Computed values

## BaGaAlSe4 (P4/nbm), -0.75% biaxial strain in the (001) plane
r2SCAN results
lowest ω_opt(Γ) (< 0 if imaginary): 34.30 cm-1